Simulation summary

compound, space group, system, method, remark, result, measured
MgLaAg2, #166, -, GGA-PBEsol, -, lowest optical phonon frequency at Γ (imaginary shown as negative) 86.76 cm-1, -
ordered Mg0.5Cd0.5GeP2, #82, -, PET-MAD-S 1.6 (machine-learned potential), -, lowest optical phonon frequency at Γ (imaginary shown as negative) 83.31 cm-1; average lattice thermal conductivity at 300 K 12.16 W/m-K; in-plane (⊥ c) lattice thermal conductivity at 300 K 12.51 W/m-K; c-axis component of the lattice thermal conductivity tensor at 300 K 11.46 W/m-K; average lattice thermal conductivity of the isotopically pure crystal at 300 K 12.71 W/m-K, -
BaLaPd2P2, #164, at p = 3 GPa, GGA-PBEsol, -, lowest optical phonon frequency at Γ (imaginary shown as negative) 74.33 cm-1, -
Rh2In3, #164, at p = 16 GPa, vdW-DF-cx, -, lowest optical phonon frequency at Γ (imaginary shown as negative) 123.7 cm-1, -
α-antimony telluride, -, "[11-20], [0001] shear strain component = +2.4%", r²SCAN+D3(BJ), -, lowest optical phonon frequency at Γ (imaginary shown as negative) 46.31 cm-1, -
VF2Cl2, P2/c, at 3 GPa, r²SCAN+D3(BJ), -, lowest optical phonon frequency at Γ (imaginary shown as negative) 75.81 cm-1, -
Ca2YS3, #164, [0001] axis strained uniaxially by +3%, r2SCAN meta-GGA, -, lowest optical phonon frequency at Γ (imaginary shown as negative) 113.8 cm-1, -
GaAl4As5, I-4, -, PET-MAD-S 1.6 (machine-learned potential), -, lowest optical phonon frequency at Γ (imaginary shown as negative) 105.0 cm-1; average lattice thermal conductivity at 300 K 41.75 W/m-K; in-plane (⊥ c) lattice thermal conductivity at 300 K 42.52 W/m-K; c-axis component of the lattice thermal conductivity tensor at 300 K 40.21 W/m-K; average lattice thermal conductivity of the isotopically pure crystal at 300 K 42.22 W/m-K, -
YNi4Si, Cmmm, -, HISS, -, lowest optical phonon frequency at Γ (imaginary shown as negative) 102.8 cm-1, -
SrAlO3, #221, "[110], [001] shear strain component = +1.5%", r2SCAN meta-GGA, -, lowest optical phonon frequency at Γ (imaginary shown as negative) 199.1 cm-1, -
RbK3Na2As2, P3m1, -3% uniaxial strain along [11-20], r2SCAN meta-GGA, -, lowest optical phonon frequency at Γ (imaginary shown as negative) 48.54 cm-1, -
AlSnS2, #166, -, GGA-PBEsol, -, lowest optical phonon frequency at Γ (imaginary shown as negative) 14.18 cm-1, -
TiTaCo2Ge2, #99, -, GGA-PBEsol, -, lowest optical phonon frequency at Γ (imaginary shown as negative) 115.8 cm-1, -
TlPbGaF6, #143, -, PET-MAD-S 1.6 (machine-learned potential), -, lowest optical phonon frequency at Γ (imaginary shown as negative) 56.40 cm-1, -
ordered In0.2Ga0.6Al0.2Sb, #160, (0001)-plane biaxial strain: +1%, GGA-PBEsol, -, lowest optical phonon frequency at Γ (imaginary shown as negative) 29.15 cm-1, -
Ba3SiS4O, #160, using the Ba3GeS4O cell parameters, MACE-MPA-0 (machine-learned potential), -, lowest optical phonon frequency at Γ (imaginary shown as negative) 38.59 cm-1, -
LaGaIn2O6, #148, -, r2SCAN meta-GGA, -, lowest optical phonon frequency at Γ (imaginary shown as negative) 101.3 cm-1; mean electronic dielectric constant ε∞ 3.869; long-wavelength refractive index n∞ averaged over polarisation directions 1.967; optical birefringence (extraordinary minus ordinary) -0.044, -
ordered RbCl0.5Br0.5, #123, -, r2SCAN meta-GGA, -, lowest optical phonon frequency at Γ (imaginary shown as negative) 33.80 cm-1, -
ordered Ti2Sn0.5Ge0.5AsTe2, #121, at p = 3 GPa, rVV10, -, lowest optical phonon frequency at Γ (imaginary shown as negative) 66.43 cm-1, -
HfZrMoRh, #99, at p = 9 GPa, GGA-PBEsol, "doubtful: differences from other cells or methods may come from unequal k-meshes, smearings or other settings", lowest optical phonon frequency at Γ (imaginary shown as negative) 103.6 cm-1, -
Cu2HgSnTe4, #121, "(001) biaxial strain, ε∥ = +2.25%, ε⊥ = 0", GGA-PBEsol, -, lowest optical phonon frequency at Γ (imaginary shown as negative) 38.78 cm-1, -
In6N3PAs2, #157, at p = 4 GPa, r2SCAN meta-GGA, -, lowest optical phonon frequency at Γ (imaginary shown as negative) 49.04 cm-1, -
CdZn2Te3, #9, (001)-plane biaxial strain: +0.75%, r2SCAN meta-GGA, -, lowest optical phonon frequency at Γ (imaginary shown as negative) 37.24 cm-1; mean electronic dielectric constant ε∞ 7.809; long-wavelength refractive index n∞ averaged over polarisation directions 2.794, -
Sr4YSc7O16, #6, -, r2SCAN meta-GGA, -, lowest optical phonon frequency at Γ (imaginary shown as negative) 88.92 cm-1; mean electronic dielectric constant ε∞ 4.146; long-wavelength refractive index n∞ averaged over polarisation directions 2.036, -
Mg4SeTe3, I-42m, "+1.6% biaxial strain in the (001) plane, other dimensions held", GGA-PBEsol, -, lowest optical phonon frequency at Γ (imaginary shown as negative) 59.20 cm-1; mean electronic dielectric constant ε∞ 5.439; long-wavelength refractive index n∞ averaged over polarisation directions 2.332; optical birefringence (extraordinary minus ordinary) 0.000, -
ordered W0.8Mo0.2, #69, [010] axis strained uniaxially by +1.6%, r2SCAN meta-GGA, -, lowest optical phonon frequency at Γ (imaginary shown as negative) 82.17 cm-1, -
YFI2, #194, (11-20)-plane biaxial strain: +3%, r²SCAN+D3(BJ), -, lowest optical phonon frequency at Γ (imaginary shown as negative) 10.23 cm-1, -
Ir2PdMg3, Cmmm, -, SevenNet-0 (machine-learned potential), -, lowest optical phonon frequency at Γ (imaginary shown as negative) 27.32 cm-1, -
silica, #20, -, GGA-PBEsol, -, lowest optical phonon frequency at Γ (imaginary shown as negative) 40.91 cm-1; mean electronic dielectric constant ε∞ 2.228; long-wavelength refractive index n∞ averaged over polarisation directions 1.493, SiO2 (amorphous): electronic permittivity 2.15 (high-frequency dielectric constant); SiO2 (tridymite): refractive index 1.47 (average)
magnesium orthogermanate, #74, "+2% [001] uniaxial strain, lateral dimensions fixed", r2SCAN meta-GGA, -, lowest optical phonon frequency at Γ (imaginary shown as negative) 157.7 cm-1, -
Ta3AlC2 MAX phase, -, [0001] axis strained uniaxially by +1.5%, PET-OMAD-S (machine-learned potential), -, lowest optical phonon frequency at Γ (imaginary shown as negative) 45.67 cm-1, -
KFe2IO6, #146, -, GGA-PBEsol, -, lowest optical phonon frequency at Γ (imaginary shown as negative) 111.7 cm-1, -